r2SCAN+rVV10 run on a free-standing (101) film of 6 cation layers cut from rutile (P42/mnm) GeO2, in-plane lattice relaxed, with areas as cut, bare (remark: not checked against measurements) finished: average surface M–O_2c bond length = 1.80 Å, mean Bader charge q_B of μ_2-O at the surface = -1.20 e, average surface M–O_3c bond length = 1.96 Å, mean Bader charge q_B of μ_3-O at the surface = -1.25 e